## the gas-phase ligand exchange RuF5 + SiH3N(CH3)2 → Ru(N(CH3)2)F4 + SiH3F
r²SCAN-D4//ωB97X-D3(BJ) results
remark: not checked against measurements
quartet-path enthalpy barrier at 298 K measured from the separated reactants: -169.5 kJ/mol

## 4H-SiC (P6₃mc, #186), C-site vacancy next to an Al-on-Si substitution (V_C–Al_Si), 4H polytype, charge -2, Cs symmetry, local vibrational mode: the 2nd highest of 3, mostly of atoms other than the defect's Al, in a phonon gap
PBEsol at r²SCAN's lattice results
remark: its lab check passed, but had no case like this
harmonic frequency ω: 666 cm⁻¹

## aqueous cleavage of the Si-Br bond of Si(SiH3)3-Br (a cluster model of silicon after a halogen's etch) by HO2⁻ (keeping its O-O bond), 3 additional explicit water molecules, 1 M etchant, associative mechanism
ωB97M-V/C-PCM//B3LYP-D4 results
remark: this method missed its lab check; rough, as its top isn't a saddle
Gibbs energy of activation at 25 °C taken as the largest increase from the reactants or any preceding minimum: 23.8 kJ/mol
log10 of the reaction rate per bond in 1/s from the Eyring equation at 25 °C with 1 M etchant: 8.6

## As₂Se₃ (C2/m, #12), Ag interstitial (Agᵢ), μi = μi(pure element) for every species
r²SCAN+rVV10 with HSE06 band edges results
remark: a lower state may be missing; not checked against measurements
formation energy with the Fermi level at midgap: 0.43 eV
ground-state defect charge for EF − EV = Eg/2: 1 e

## pristine (110) facet of Mo, ordered monolayer of the phosphonic acid C11H26NO3P (R-PO(OH)2 → RPO3H* + ½ H2, R = 11-aminoundecyl), 4.77 molecules/nm², 1 per cell
rev-vdW-DF2 results
remark: this kind of calculation missed its lab check; such tilts were far too large
chain tilt θt away from the perpendicular to the surface: 33 °

## hydroxylated wurtzite ZnO(101̄0) with 3.0 on-top OH, 3.0 μ-OH and 3.0 H₂O per square nanometre, surface Zn atom (bonded to 3 O, and to S of the adsorbate; 1.4 Å below the adsorbate-free surface's top heavy atom) beside reacted EtSH (split into C2H5S (on Zn) and H2O (with OH from the slab, with no bond to the surface)), at a coverage of 0.75/nm²
r²SCAN+rVV10 results
remark: other products may be lower
smallest bonded Zn–O distance: 1.95 Å
longest Zn–O bond length: 2.04 Å
substrate–adsorbate bond distance d(Zn–S): 2.28 Å

## GaP (F-43m) at a substitutional O doping level of 7.7×10²⁰ cm⁻³ (P-site dopant fraction x = 3.12%), periodic dopants in charge state q = 0, undoped lattice parameters from r2SCAN, w/o SOC
TASK on r²SCAN geometries results
remark: not checked against measurements
projection of the CBM state onto O: 0.4 %
spin splitting at the bottom of the conduction band (E_minority − E_majority): 0.041 eV

## amorphous In-Ga-Zn-O (In:Ga:Zn = 2:1:3), O atom (bonded to 2 In and 2 Zn; 3.29 Å from the defect) at interstitial H (charge +1; as a hydroxyl; nearest metals Zn at 2.3 Å, Zn at 2.5 Å, Zn at 2.5 Å, Zn at 2.6 Å and Ga at 2.8 Å)
r2SCAN meta-GGA results
remark: such values missed their lab check; a learned potential made the glass
¹⁷O QCC (C_Q): -2.57 MHz
electric field gradient asymmetry parameter: 0.85